Computed values

rev-vdW-DF2//r2SCAN+rVV10 run on amorphous SiO2 terminated with free OH groups at 1.4 per nm², etch step (*O)2SiF2 + Cl2(g) → (*O)SiClF2 + *OCl (Cl2 breaking the Si-O back bond; once the site has reacted with 1 HF), fourfold-coordinated Si, initially 1.58/1.58 Å from its F neighbors and 1.59/1.60 Å from its O neighbors, 1.59 Å bond dissociates, 1.45 nm² simulation cell (remark: not checked against measurements; one patch of a glass that a learned potential made; one site of one small amorphous model; the surface is metastable, as it has a lower form) finished: reactant adsorption energy (negative if bound) = -0.35 eV, energy change on forming the product from the separated reactants = 1.18 eV, energy of reaction from isolated reactants to product at the most favorable site sampled = 1.15 eV
rev-vdW-DF2 run on SiN(ads) on Ru(10-15) (remark: this method missed its lab check) finished: formation energy taking NH3(g), SiH4(g) and H2(g) as reference states = -1.94 eV
PBE0-D3(BJ)//ωB97X-D3(BJ) run on gaseous n-C4F9, name: nonafluorobutyl radical (remark: not checked against measurements) finished: vertical ionisation energy (VIE) = 10.26 eV, vertical first electron affinity = 0.97 eV, vertical detachment energy (VDE) of the anion = 2.91 eV
HSE06 on r2SCAN geometries run on amorphous 4:1:1 indium-gallium-zinc oxide, Ga atom (bonded to 4 O; to 5 O without the defect; 2.98 Å from the defect) at interstitial H (charge -1; as a hydroxyl; nearest metals Zn at 2.5 Å, In at 2.8 Å, In at 2.8 Å, Ga at 3.0 Å and Ga at 3.1 Å) (remark: such values missed their lab check; a learned potential made the glass; it may ionize in a larger cell; metals trap two of the electrons, and in HSE06 such forms are almost never as stable as charge +1) finished: nuclear quadrupole coupling constant C_Q of ⁷¹Ga = 22.6 MHz
scalar-relativistic PBE0 run on isolated neutral In–I atom pair, lowest state found, impact parameter b = 0, vs. E_cm (remark: not checked against measurements) finished: r_min(E = 1 eV) = 2.052 Å, r_min(E = 3 eV) = 1.968 Å, r_min(E = 10 eV) = 1.787 Å, r_min(E = 30 eV) = 1.546 Å, r_min(E = 100 eV) = 1.251 Å, r_min(E = 300 eV) = 1.000 Å
r2SCAN run on interstitial H in amorphous In-Ga-Zn oxide (In:Ga:Zn = 2:2:1), 168-atom sample no. 8 (remark: a learned potential made the glass; the activation energy is too high, to judge by measurements) finished: minimax barrier for long-range diffusion starting at the lowest-energy site, charge state +1 = 1.29 eV
LDA run on rutile TiO2 with 4 Ti replaced by Al and 2 oxygen vacancies in a supercell of 12 formula units, lowest arrangement found, stress-free, space group Pmma, the ideal rutile cell's axes a ≤ b (remark: not checked against measurements) finished: cell parameter a = 4.486 Å, lattice parameter b = 4.486 Å, unit cell parameter c = 2.917 Å, V/Z = 29.31 Å³, maximum deviation of the cell angles from 90° = 3.3 °
RPBE//rev-vdW-DF2 run on AlHI* on Al-terminated θ-CuAl2(001) (remark: the same calculation in rev-vdW-DF2 missed its lab check) finished: formation energy using bulk aluminum and the gas-phase HI molecule as references = -1.28 eV
rev-vdW-DF2 run on the reaction CH3O* → HCHO* + H* on Si-terminated tetragonal MoSi2(112) (remark: not checked against measurements) finished: Δ_rE for separately adsorbed species = 0.35 eV
transition-state theory with Eckart tunneling on PBE0-D3(BJ)//ωB97X-D3(BJ) run on formation of MoF5 and CH3F from MoF6 and CH3 via gas-phase abstraction (remark: not checked against measurements) finished: log₁₀ of the second-order rate constant (cm³ molecule⁻¹ s⁻¹) in the infinite-pressure limit at 100 °C = -12.4, log₁₀ of the second-order rate constant (cm³ molecule⁻¹ s⁻¹) in the infinite-pressure limit at 200 °C = -12.2, log₁₀ of the second-order rate constant (cm³ molecule⁻¹ s⁻¹) in the infinite-pressure limit at 300 °C = -12.1, log₁₀ of the second-order rate constant (cm³ molecule⁻¹ s⁻¹) in the infinite-pressure limit at 400 °C = -11.9
CCSD(T)//ωB97X-D3(BJ) run on vapor-phase elimination of atomic H from CHF2CHF2 to give CHF2CF2, parent molecule: 1,1,2,2-tetrafluoroethane (remark: not checked against measurements) finished: BDE at 0 K = 4.42 eV
harmonic transition-state theory on r2SCAN+rVV10//rev-vdW-DF2 run on Al(CH3)3* → Al(CH3)2* + CH3* on Al/Co-terminated CoAl(110) (remark: the same calculation in rev-vdW-DF2 missed its lab check on barriers; it probably has a faster way to split; DFT didn't follow the whole path; the slab's lower magnetic state isn't used) finished: log10 k_fwd (s⁻¹) at 200 °C = 11.6, log10 k_fwd (s⁻¹) at 300 °C = 11.8, log10 k_fwd (s⁻¹) at 400 °C = 11.8, log10 of the site-normalized backward rate constant in s⁻¹ at unit coverages, 300 °C = 5.8, log10 of the fraction of gas-phase collisions with the surface that lead to reaction at 300 °C = 0.0